First-principles data

RbMgH2F (No. 123), +1.5% strain applied along the [110] axis | r2SCAN | avg. transverse strain ε_T: -0.171 %
SrAl2SnO6 (R-3) | LDA | hole effective mass (harmonic mean over directions): 1.984 m_0
Zr4PdAu (No. 123) | LDA (remark: without LO-TO splitting) | maximum zone-center phonon frequency (no LO-TO splitting): 233 1/cm
NbNiSi (I4/mmm) | r2SCAN | formation energy per atom: -0.72 eV per atom
NbVCu2Ge4 (No. 99) | HSE12 | calculated band-gap energy: 0.00 eV
InMgF3 (No. 221) | TASK | electron band mass: 0.45 m_0
BaSrTiSe4 (No. 11) | HSE06 | formation energy per atom: -1.86 eV per atom
Zr3GeO8 (No. 12) | PBEsol | ε_s: 71.5
BaTiN2 (No. 129) | WC | mean atomic volume: 15.7 Å^3/atom
GaP2 (No. 205), fixed SiP2 cell | r²SCAN-L (remark: doubtful) | average DOS within approximately ±0.4 eV of the Fermi level: 0.407 states/eV per atom
Sr2CdSe3 (No. 71) | PBEsol | mean atomic volume: 27.3 Å^3/atom
LaCu2Zn2B (P4/mmm) | PBEsol (remark: doubtful) | Drude plasma frequency for light polarized along c: 2.879 eV | ρ × λ parallel to the c axis: 23.05 10⁻¹⁶ Ω m²
Ga2TeS (R3m) | PET-OMat-S+D3(BJ) (machine-learned potential) | elastic constant C44: 7.35 GPa | ν_VRH: 0.263
Ga3PAsSb (No. 156) | PET-MAD-S 1.6 (machine-learned potential) | elastic constant C44: 34.95 GPa | ν_VRH: 0.242 | empirical-model Hv: 5.806 GPa | v_L (polycrystal): 4.723 km s⁻¹ | polycrystalline shear wave velocity: 2.755 km s⁻¹ | Debye temperature Θ_D from the average sound velocity: 316.0 K
Hf2ZrS6 (No. 8), uniaxial [100] strain of +2%, laterally clamped | r2SCAN | average distance from each atom to its closest neighbor: 2.532 Å | minimum first-shell distance around S: 2.517 Å | first-shell S bond distance (max.): 2.668 Å
BaCaAgAu2 (No. 119) | PBEsol (remark: without LO-TO splitting) | maximum zone-center phonon frequency (no LO-TO splitting): 190 1/cm
LuRu2P2 (I4/mmm) | HSE06 | average DOS within approximately ±0.2 eV of the Fermi level: 0.254 states/eV per atom
CaCd2Zn2Te5 (R3m), -1.5% uniaxial strain along [0001] | HSE06 | avg. transverse strain ε_T: 0.462 %
Ru2Al3 (I4/mmm), +2% uniaxial strain along [100], other dimensions held | r²SCAN+rVV10+SOC | average DOS within approximately ±0.2 eV of the Fermi level: 0.248 states/eV per atom | elastic strain energy: 5.634 meV atom⁻¹ | uniaxial stress σ (positive in tension): 6.627 GPa
Cu2Au7 (No. 162) | PBEsol | bulk modulus K: 172 GPa
KRbSrCd2S4 (No. 8) | PBEsol | isotropic shear modulus μ (Hill approximation): 13.34 GPa | VRH-averaged elastic modulus E: 34.12 GPa | ω_max(Γ) of the simulation cell: 295.8 1/cm | ΔH_mix relative to Rb2SrCd2S4 (C2/m) and K2SrCd2S4 (C2/m): 0.814 meV atom⁻¹ | ν_VRH: 0.279 | v_L (polycrystal): 3.377 km s⁻¹
TiTaNb6 (Amm2), on the lattice of TiTaW6 | PBEsol | bulk resistivity at room temperature: 27.5 μΩ-cm
Sn7S2SeTe4 (No. 160) | r2SCAN | calculated E_g (direct): 0.310 eV
LaRu (No. 221) | PET-OMAD-S (machine-learned potential) | isotropic shear modulus μ (Hill approximation): 5.02 GPa | VRH-averaged elastic modulus E: 14.82 GPa | elastic constant C11: 110.5 GPa | elastic constant C12: 94.42 GPa | elastic constant C44: 3.63 GPa | ν_VRH: 0.475
La2YGa (No. 123), fixed La2YSn cell | HSE06 (remark: doubtful) | average DOS within approximately ±0.2 eV of the Fermi level: 0.779 states/eV per atom
HfSn2S5Se (No. 8), -1.5% strain applied along the [001] axis | r²SCAN+D3(BJ) | calculated E_g (direct): 1.183 eV
Cs2MgH4 (I4/mmm), +2.4% biaxial strain in the (100) plane, other dimensions held | r2SCAN (remark: without LO-TO splitting) | maximum zone-center phonon frequency (no LO-TO splitting): 1021 1/cm
HfGeSi2O8 (No. 71) | PBEsol | electron band mass: 0.36 m_0
NaSeO4 (No. 2) | MACE-MPA-0 (machine-learned potential) | mean atomic volume: 15.2 Å^3/atom
Bi2SSe2 (No. 12) | GW (G0W0 from r²SCAN) | calculated band-gap energy: 1.49 eV
ScGeSbTe4 (R3m), +3% biaxial strain in the (0001) plane | LDA | average DOS within approximately ±0.2 eV of the Fermi level: 0.111 states/eV per atom | elastic strain energy: 12.03 meV atom⁻¹ | mean in-plane stress (negative in compression): 2.203 GPa
Mg2ZnHg3Se3Te3 (Cm) | HSE06 | calculated E_g (direct): 0.842 eV